First-principles data

Formula & Symmetry & Case & Functional & Result \\
\hline
BaMgIn & C2/m & - & r2SCAN meta-GGA & average net Bader charge per Ba atom 1.11 e; average net Bader charge per Mg atom 0.64 e; average net Bader charge per In atom -1.75 e \\
CH$_{4}$LiO$_{3}$P & P2$_{1}$/c & - & HSE06 hybrid DFT & calculated E$_{g}$ (direct) 7.77 eV; calculated band gap with SOC 7.59 eV \\
NaAg2CeBr6 & R3 & - & r2SCAN+U & average volume per atom 30.5 Å³/atom \\
FeSe$_{4}$O$_{10}$ & Pnc2 & - & r2SCAN+U & electron effective mass along [010] 1.3 m_e; electron effective mass along a 2.9 m_e; m$_{e}$*[001] 16 m_e \\
GdFeSi & P4/nmm & - & r2SCAN meta-GGA & plasma frequency 3.27 eV; root-mean-square Fermi velocity 3.98 ×10⁵ m/s; ρ$_{0λ}$ product 19.1 ×10⁻¹⁶ Ω m²; minimum plasma frequency 2.36 eV; plasma frequency along the direction where it is highest 3.64 eV; ρ × λ (best axis) 15.6 ×10⁻¹⁶ Ω m² \\
ZrCo2Ga3 & P6/mmm & - & r2SCAN meta-GGA & DOS at the Fermi level 0.34 per eV per atom \\
Ba6PdSe5 & C2/m & - & r2SCAN+rVV10 & ratio of bulk to shear moduli (K/G) 1.74; longitudinal elastic wave velocity (v$_{l}$) 3.66 km s⁻¹; transverse acoustic velocity 2.08 km s⁻¹; average sound velocity 2.32 km s⁻¹; characteristic Debye temperature Θ 210 K; glass limit of κ$_{lat}$ 0.40 W/m·K \\
Ca$_{3}$Cu$_{2}$Ga$_{7}$ & R$\bar{3}$m & - & r2SCAN meta-GGA & plasma frequency 5.45 eV; root-mean-square Fermi velocity 7.72 ×10⁵ m/s; ρ$_{0λ}$ product 13.6 ×10⁻¹⁶ Ω m²; minimum plasma frequency 4.28 eV; plasma frequency along the direction where it is highest 5.95 eV; ρ × λ (best axis) 11.8 ×10⁻¹⁶ Ω m² \\
BaPd$_{2}$Bi & Pmmn & - & r2SCAN+rVV10 & imaginary part of the interband dielectric function at 0.5 eV 18; imaginary part of the interband dielectric function at 0.75 eV 12; imaginary part of the interband dielectric function at 1 eV 12; imaginary part of the interband dielectric function at 1.25 eV 12; imaginary part of the interband dielectric function at 1.5 eV 11; imaginary part of the interband dielectric function at 2 eV 12 \\
Sb$_{3}$O$_{2}$S$_{2}$ & C2/m & - & r2SCAN+rVV10 & number of 3p electrons per sulfur atom in filled states 4.6; sulfur 3p band centre (filled states only, Fermi level at zero) -2.89 eV \\
CaU$_{2}$O$_{7}$ & R$\bar{3}$m & - & r2SCAN meta-GGA & basal-plane hole effective mass 1.8 m_e; hole effective mass along c 13 m_e \\
filled skutterudite CeOs$_{4}$Sb$_{12}$ & - & Sb-121 Mossbauer data & r2SCAN meta-GGA & Sb isomer shift relative to InSb 0.08 mm/s; signed quadrupole coupling constant (QCC) of Sb 8.95 mm/s; main component V$_{zz}$ of the EFG tensor at Sb -20.4 ×10²¹ V/m²; asymmetry parameter of the electric field gradient at Sb 0.43 \\